Simulation summary

Task: estimate the r²SCAN+rVV10 with HSE06 band edges result for a film of I4/mcm Ta₂Ni(110) on I4₁/amd ZrSiO₄(110) (remark: this method failed a lab check: a barrier's change between two metals on one substrate).
Answer: electron barrier 1.51 eV and hole barrier 4.98 eV

Task: estimate the r²SCAN+rVV10 with HSE06 band edges result for a film of Pmn2₁ WTe₂(001) on Pnma BaCO₃(001) (remark: this method failed a lab check: a barrier's change between two metals on one substrate).
Answer: electron barrier 4.82 eV and hole barrier 1.45 eV

Q: What does r²SCAN+rVV10 with HSE06 band edges give for a film of R3̄c Ni₃C(011̄2) on P1̄ HfZrO₄(101) [baddeleyite (-101)] (remark: this method failed a lab check: a barrier's change between two metals on one substrate)?
A: The electron barrier is 1.69 eV and the hole barrier is 3.68 eV.

Q: What does r2SCAN give for F in an interstitial site at the interface between Er₃Si₅(0001) and the Si(111) substrate (at a coverage of 1.3 × 10¹⁴ atoms cm⁻²) (remark: an idealized interface; this method failed its lab check)?
A: The electron barrier is 0.08 eV and the hole barrier is 0.70 eV.

Task: estimate the r²SCAN+rVV10 with HSE06 band edges result for Fm-3m Ni(111) on R-3m YOF(0001) (remark: this method failed a lab check: a barrier's change between two metals on one substrate).
Answer: electron barrier 2.92 eV and hole barrier 3.73 eV

Task: estimate the r²SCAN with HSE06 band edges result for a ScPd₂Ga contact to SiGe(110) (remark: this method failed its lab check).
Answer: electron barrier 0.54 eV and hole barrier 0.50 eV

Q: What does r²SCAN+rVV10 with HSE06 band edges give for the interface between Cu(001) and baddeleyite-structured ZrO₂(111)?
A: The electron barrier is 1.27 eV.
As measured, Cu on ZrO2 has a Schottky barrier for electrons of 3.25 eV (ALD film on (100) Si, internal photoemission).

Q: What does r2SCAN give for Ga in place of Si at the interface of NiSi2(111) on Si(111), type A (1.95×10¹⁴ per cm²) (remark: an idealized interface; this method failed its lab check)?
A: The electron barrier is 0.59 eV and the hole barrier is 0.19 eV.

Task: estimate the r²SCAN with HSE06 band edges result for a Tm contact to GaP(100) (remark: this method failed a lab check: a barrier's change between two contacts on one III–V crystal; this method failed a lab check: a barrier's change between two nitrides or other such compounds on Si or Ge; 4f levels left out).
Answer: electron barrier 1.01 eV and hole barrier 1.22 eV

Task: estimate the r²SCAN with HSE06 band edges result for a Ca₂In contact to ZnO(0001) (remark: this method failed its lab check).
Answer: electron barrier -0.23 eV and hole barrier 2.73 eV

Q: What does r²SCAN with HSE06 band edges give for TaIr3 on Ga2AsP(001) (remark: this method failed its lab check)?
A: The electron barrier is 0.69 eV and the hole barrier is 1.12 eV.

Task: estimate the r²SCAN with HSE06 band edges result for an Au₂Ga contact to BP(001) (remark: this method failed its lab check).
Answer: electron barrier 1.01 eV and hole barrier 0.94 eV

Q: What does r²SCAN+rVV10 with HSE06 band edges give for a film of Cmcm TiSi₂(010) on Cmcm MgTi₂O₅(110) (remark: this method failed a lab check: a barrier's change between two metals on one substrate)?
A: The electron barrier is 0.62 eV and the hole barrier is 3.83 eV.

Q: What does r²SCAN+rVV10 with HSE06 band edges give for the interface between Al(111) and TeO₂(101) (remark: the interface didn't stay intact)?
A: The electron barrier is 2.24 eV.

Q: What does r²SCAN+rVV10 with HSE06 band edges give for P6/mmm MgB2(10-10) on Immm K2PtS2(011) (remark: this method failed a lab check: a barrier's change between two metals on one substrate)?
A: The electron barrier is 0.55 eV and the hole barrier is 1.86 eV.

Task: estimate the r²SCAN with HSE06 band edges result for a TaRu contact to Si(111) (remark: this method failed its lab check).
Answer: electron barrier 0.54 eV and hole barrier 0.58 eV

Q: What does r²SCAN+rVV10 with HSE06 band edges give for MoSSe monolayer (Se side down) contacted by Bi(0001) (remark: this method failed a lab check: a barrier's change between two contacts, against spectra)?
A: The electron barrier is 0.327 eV and the hole barrier is 1.62 eV.

Task: estimate the r²SCAN with HSE06 band edges result for a V₃Pt contact to AlGaN₂(101̄0) (remark: this method failed its lab check).
Answer: electron barrier 1.79 eV and hole barrier 2.39 eV

Q: What does r²SCAN with hybrid band edges give for the interface between amorphous Ge₀.₇Er₀.₃O₁.₈₅ and GaN (remark: a learned potential made the glass; this method failed a lab check: barrier for electrons; 4f levels left out)?
A: The electron barrier is 1.11 eV.

Task: estimate the r²SCAN with HSE06 band edges result for a MgGa₂ contact to GaN(0001̄) (remark: this method failed its lab check).
Answer: electron barrier 0.43 eV and hole barrier 2.72 eV

Q: What does r²SCAN with HSE06 band edges give for a TaB contact to BeTe(001) (remark: this method failed its lab check)?
A: The electron barrier is 1.86 eV and the hole barrier is 0.55 eV.

Task: estimate the r²SCAN+rVV10 with HSE06 band edges result for CuZn(110) on BaO-ended BaZrO3(001) (cubic perovskite structure).
Answer: electron barrier 2.08 eV

Task: estimate the r²SCAN+rVV10 with HSE06 band edges result for Pm-3m HoRh(100) on F-43m AlSb(110) (remark: this method failed a lab check: a barrier's change between two metals on one substrate; 4f levels left out).
Answer: electron barrier 1.07 eV and hole barrier 0.48 eV

Q: What does r²SCAN with HSE06 band edges give for TiAl3 on CdTe(110) (remark: this method failed its lab check)?
A: The electron barrier is -0.29 eV and the hole barrier is 1.54 eV.